## Au3 Ba1 Si3 Y2 (No. 187), (0001) face
PBE results
E_surf: 0.8 J/m²

## NdMgSnSb (P4/nmm)
r²SCAN+rVV10 results
V/N: 26 A^3/atom

## body-centered tetragonal ZnO
HSE06 results
computed direct gap Eg^dir: 2.51 eV
volumetric mass density: 5.41 g/cm^3
energy above the convex hull of competing phases: 24 meV/atom
expt.: ZnO (wurtzite, P63mc): band gap 3.37 eV (bulk); ZnO (zincite, P63mc): density 5.6 g/cm³ (synthetic)

## F1 O1 Tl1 (No. 215)
r2SCAN results
ΔHf: -1.3 eV atom⁻¹

## Li1 Mg1 O12 Ta4 (No. 47), (100) face
r2SCAN results
E_surf: 1.0 J/m²

## RaPtCu (P63/mmc)
r²SCAN+rVV10 results
volumetric mass density: 10.59 g/cm^3
cohesion energy: 4.37 eV atom⁻¹
density of states at the Fermi energy: 0.431 per eV per atom

## Ge4 La3 Mg4 (No. 71)
r2SCAN results
volumetric mass density: 5.07 g/cm^3
cohesion energy: 3.78 eV atom⁻¹
density of states at the Fermi energy: 0.291 per eV per atom

## Ba1 K1 Pt4 (No. 216)
r²SCAN+rVV10 results
volumetric mass density: 13.24 g/cm^3
energy above the convex hull of competing phases: -25 meV/atom
cohesion energy: 5.23 eV atom⁻¹
density of states at the Fermi energy: 0.27 per eV per atom

## SrAgBi (P4/nmm)
r²SCAN+rVV10 results
computed energy band gap: 0.0 eV

## Li–O in 400 nm of Ga20In16N36, doped to 1.6e17 cm⁻³
HSE06 multiphonon and radiative capture in SRH statistics results
log10 of the trap-assisted (SRH) recombination lifetime: -9.18 s

## PrCoGe (P4/nmm), no spin
r2SCAN results
volumetric mass density: 7.55 g/cm^3
density of states at the Fermi energy: 0.771 per eV per atom

## I1 La1 Sn1 (No. 166)
r²SCAN+rVV10 results
exfoliation energy: 11.8 meV Å⁻²

## NbWO5Br (P21)
r2SCAN results
volumetric mass density: 5.35 g/cm^3
energy above the convex hull of competing phases: 9 meV/atom
cohesion energy: 6.07 eV atom⁻¹

## BaPdHg (P63/mmc)
r2SCAN results
computed energy band gap: 0.0 eV

## wurtzite AlSb, (10-10) face
band alignment in G0W0 (on r²SCAN's bands) results
G0W0 ionization potential: 5.62 eV
EA (G0W0, most stable surface): 3.72 eV
expt.: AlSb (phase not stated): ionisation energy 5.22 eV (photothreshold); AlSb (zincblende, F-43m): electron affinity 3.65 eV

## Ca2 Pd1 Sr1 (No. 63)
r2SCAN results
volumetric mass density: 3.35 g/cm^3
energy above the convex hull of competing phases: 21 meV/atom
cohesion energy: 2.91 eV atom⁻¹
density of states at the Fermi energy: 0.50 per eV per atom

## La1 Te3 Y1 (No. 62)
r²SCAN+rVV10 results
volumetric mass density: 6.33 g/cm^3
energy above the convex hull of competing phases: -2 meV/atom
cohesion energy: 5.00 eV atom⁻¹

## PtBe (P4/mmm)
PBE results
V/N: 12 A^3/atom

## Br9 Cs3 Sc2 (No. 194)
HSE06 results
computed energy band gap: 4.2 eV

## Cd1 Cs1 Se3 Y1 (No. 63)
the study of doping limits (r²SCAN, against HSE06's band edges) results
p-type doping limit above the VBM: 0.05 eV
n-type doping limit (E_CBM − EF): 0.70 eV

## Ba1 P2 Re2 (No. 139)
r2SCAN results
volumetric mass density: 9.28 g/cm^3
energy above the convex hull of competing phases: 48 meV/atom
cohesion energy: 5.41 eV atom⁻¹
density of states at the Fermi energy: 0.62 per eV per atom

## Ag1 Cd1 In1 S3 (No. 4)
r2SCAN results
E_form of the lowest-energy stoichiometric antisite pair: 0.26 eV

## Ac2Ru2Al (Cmce), (010) surface
r2SCAN results
vacuum work function: 2.2 eV

## Li1 Lu1 O2 (No. 141)
r2SCAN results
volumetric mass density: 7.43 g/cm^3
energy above the convex hull of competing phases: 8 meV/atom
cohesion energy: 6.03 eV atom⁻¹